{"formula": "H diffusion along the Σ3(111)[11̄0] symmetric tilt GB in fcc Cu", "xc": "RPBE", "remark": "the same calculation in r2SCAN missed its lab check", "ΔE_sub of H relative to the most stable H state there [eV]": 0.78, "excess energy of H on an interstitial site over the most favorable H configuration there [eV]": 0.00}
{"formula": "H diffusion along the Σ3 (112)[1-10] symmetric tilt grain boundary in bcc Mo", "xc": "DFT (PBEsol)", "remark": "the same calculation in r2SCAN missed its lab check", "ΔE_sub of H relative to the most stable H state there [eV]": 2.20, "excess energy of H on an interstitial site over the most favorable H configuration there [eV]": 0.00}
{"formula": "H migration along the hcp Ru (112̄4)[11̄00] symmetric tilt GB", "xc": "DFT (r2SCAN)", "remark": "this method missed its lab check", "ΔE_sub of H relative to the most stable H state there [eV]": 1.38, "excess energy of H on an interstitial site over the most favorable H configuration there [eV]": 0.00}
{"formula": "interfacial diffusion of H at the Cu(111)/TaN(0001) coincidence interface with Ta-terminated WC-type TaN", "case": "4:3 heterointerface supercell, azimuthal angle 30°, misfit strain of -0.6% and -0.6% accommodated in TaN", "xc": "DFT (PBEsol)", "remark": "the same calculation in r2SCAN missed its lab check; an idealized interface", "ΔE_sub of H relative to the most stable H state there [eV]": 0.65, "excess energy of H on an interstitial site over the most favorable H configuration there [eV]": 0.00}
{"formula": "H diffusion in W (bulk)", "xc": "DFT (r2SCAN)", "remark": "this method missed its lab check", "ΔE_sub of H relative to the most stable H state there [eV]": 2.30, "excess energy of H on an interstitial site over the most favorable H configuration there [eV]": 0.00}
{"formula": "H diffusion along the coincidence interface of Cu(111) with N-terminated wurtzite AlN(000-1)", "case": "13:9 heterointerface supercell, azimuthal angle 13.9°, misfit strain of -2.2% and -2.2% accommodated in AlN", "xc": "DFT (r2SCAN)", "remark": "this method missed its lab check; an idealized interface; the cell's two interfaces act on each other across the thin layer", "ΔE_sub of H relative to the most stable H state there [eV]": 0.00}